Computed values

trigonal ordered Ga0.5Al0.5As (P-3m1) by DFT (r2SCAN) => near-Fermi-level density of states (DOS, window half-width ≈ 0.2 eV) 0.323 states/eV per atom, average band velocity magnitude at E_F 6.957 10⁵ m/s
VNiF (R3m) by TPSS => near-Fermi-level density of states (DOS, window half-width ≈ 0.2 eV) 0.938 states/eV per atom, average band velocity magnitude at E_F 2.727 10⁵ m/s
CaCdSb (P-62m) by DFT-LDA => near-Fermi-level density of states (DOS, window half-width ≈ 0.2 eV) 0.508 states/eV per atom
tetragonal Ga2Ir (P4/mmm), using the Ga2Cu cell parameters by DFT-LDA => near-Fermi-level density of states (DOS, window half-width ≈ 0.2 eV) 0.404 states/eV per atom, average band velocity magnitude at E_F 7.647 10⁵ m/s
orthorhombic Hf3Nb4 (Fmm2) by DFT (PBE) => near-Fermi-level density of states (DOS, window half-width ≈ 0.2 eV) 1.532 states/eV per atom
cubic yttrium monoxide (F-43m), under biaxial strain of -2% in the (110) plane by DFT (PBEsol) => near-Fermi-level density of states (DOS, window half-width ≈ 0.2 eV) 0.743 states/eV per atom, average band velocity magnitude at E_F 3.989 10⁵ m/s, E_strained − E_unstrained 8.726 meV/atom, mean in-plane normal stress in the tension-positive convention -3.841 GPa
trigonal TiNbCN (P3m1), using the TiMoCN cell parameters by DFT (PBE) => near-Fermi-level density of states (DOS, window half-width ≈ 0.2 eV) 0.533 states/eV per atom
monoclinic SrCaCd4Bi4 (P2/m) by DFT (r2SCAN) (remark: doubtful: the average over energy may be far from the value at the Fermi level itself, and can even change the other way) => near-Fermi-level density of states (DOS, window half-width ≈ 0.2 eV) 0.039 states/eV per atom
tetragonal PtCdC2 (P4/nmm), under 5 GPa pressure by DFT (PBE) => near-Fermi-level density of states (DOS, window half-width ≈ 0.2 eV) 0.077 states/eV per atom
orthorhombic KTiOSe (Pmm2), under biaxial strain of -1.5% in the (100) plane by DFT (PBE) => near-Fermi-level density of states (DOS, window half-width ≈ 0.2 eV) 0.451 states/eV per atom, average band velocity magnitude at E_F 1.808 10⁵ m/s, spin polarization near the Fermi level 96.32 %, maximum local spin moment 0.808 μ_B
tetragonal ordered ZrIn1.5Al1.5 (P-4m2) by DFT (PBEsol) => near-Fermi-level density of states (DOS, window half-width ≈ 0.2 eV) 0.522 states/eV per atom
tetragonal Pb3ZnS2Te2 (P4/mmm) by DFT (PBE) => near-Fermi-level density of states (DOS, window half-width ≈ 0.2 eV) 0.258 states/eV per atom
rhombohedral NiCoO2 (R-3m) by DFT (PBEsol) (remark: doubtful) => near-Fermi-level density of states (DOS, window half-width ≈ 0.2 eV) 0.444 states/eV per atom
tetragonal Ta2NbC3 (I4/mmm) by PW91 => near-Fermi-level density of states (DOS, window half-width ≈ 0.2 eV) 0.288 states/eV per atom
MgCuZn (Imma), +3% uniaxial strain along [100] by DFT (PBE) => near-Fermi-level density of states (DOS, window half-width ≈ 0.2 eV) 0.239 states/eV per atom
simple cubic bismuth by PBE+D3(BJ) => near-Fermi-level density of states (DOS, window half-width ≈ 0.2 eV) 0.536 states/eV per atom, average band velocity magnitude at E_F 17.11 10⁵ m/s
TaSe2, sheet, +1% biaxial strain in its plane by PBE+SOC => near-Fermi-level density of states (DOS, window half-width ≈ 0.2 eV) 0.729 states/eV per atom
orthorhombic PbCdSeTe (Amm2), under 4 GPa pressure by DFT (PBE) => near-Fermi-level density of states (DOS, window half-width ≈ 0.2 eV) 0.126 states/eV per atom
TaNb3AsP3 (Pmm2), +0.75% uniaxial strain along [100] by AM05 (remark: doubtful) => near-Fermi-level density of states (DOS, window half-width ≈ 0.2 eV) 0.113 states/eV per atom
tetragonal ruthenium dioxide (P42/mnm) by DFT (PBEsol) => near-Fermi-level density of states (DOS, window half-width ≈ 0.2 eV) 0.600 states/eV per atom
trigonal CrMnSe2 (P-3m1) by DFT (r2SCAN) (remark: not the ground state) => near-Fermi-level density of states (DOS, window half-width ≈ 0.2 eV) 0.572 states/eV per atom, spin polarization near the Fermi level 29.24 %, maximum local spin moment 4.128 μ_B
platinum by DFT (r2SCAN) => near-Fermi-level density of states (DOS, window half-width ≈ 0.2 eV) 1.757 states/eV per atom, average band velocity magnitude at E_F 4.279 10⁵ m/s
monoclinic SnGe2 (C2/m), under biaxial strain of +2% in the (001) plane by DFT-LDA => near-Fermi-level density of states (DOS, window half-width ≈ 0.2 eV) 0.074 states/eV per atom
tetragonal SrBaRhO4 (I4mm), under biaxial strain of +2.4% in the (001) plane by revPBE (remark: doubtful) => near-Fermi-level density of states (DOS, window half-width ≈ 0.2 eV) 0.658 states/eV per atom, spin polarization near the Fermi level -37.27 %, maximum local spin moment 0.490 μ_B
hexagonal TlIn2 (P6/mmm) by DFT-LDA => near-Fermi-level density of states (DOS, window half-width ≈ 0.2 eV) 0.495 states/eV per atom, average band velocity magnitude at E_F 9.972 10⁵ m/s
tetragonal TaVSe5 (I4mm), under 2 GPa pressure by DFT (r2SCAN) => near-Fermi-level density of states (DOS, window half-width ≈ 0.2 eV) 0.604 states/eV per atom
hexagonal VW4C5 (P-6m2) by DFT (r2SCAN) => near-Fermi-level density of states (DOS, window half-width ≈ 0.2 eV) 0.290 states/eV per atom
monoclinic Ni3PdSi4 (Pm), uniaxial strain ∥ [010]: +2.4%, transverse dimensions constant by DFT (PBEsol) => near-Fermi-level density of states (DOS, window half-width ≈ 0.2 eV) 0.282 states/eV per atom, E_strained − E_unstrained 5.029 meV/atom, σ (uniaxial, tension positive) 5.588 GPa
monoclinic LaTaFe4Si4 (C2/m) by WC => near-Fermi-level density of states (DOS, window half-width ≈ 0.2 eV) 0.828 states/eV per atom
cubic lanthanum ferrite (Pm-3m), using the LaAlO3 cell parameters by DFT (PBE) => near-Fermi-level density of states (DOS, window half-width ≈ 0.2 eV) 0.487 states/eV per atom, spin polarization near the Fermi level -63.64 %, maximum local spin moment 2.448 μ_B [measured: unstrained LaFeO3 (Pnma): ordered moment = 4.6 μB (for Fe)]
rhombohedral CuAuO2 (R-3m), under 2 GPa pressure by DFT (r2SCAN) => near-Fermi-level density of states (DOS, window half-width ≈ 0.2 eV) 0.297 states/eV per atom, average band velocity magnitude at E_F 3.845 10⁵ m/s, spin polarization near the Fermi level -3.45 %, maximum local spin moment 0.840 μ_B
orthorhombic CdSbSnBr (Pmmn), uniaxial [010] strain of +1.5% by DFT (PBE) => near-Fermi-level density of states (DOS, window half-width ≈ 0.2 eV) 0.267 states/eV per atom